Simulation summary

1. B$_2$O$_3$ (boron oxide) (space group R-3c), under biaxial strain of +3% in the (0001) plane: PBE0@PBE theoretical band gap 7.06 eV [experiment: unstrained B2O3 (phase not stated): band gap = 9.0 eV]